formula, space group, method, average volume per atom [Å^3/atom]
TiCu2, P6/mmm, SevenNet-l3i5 (machine-learned potential), 13.4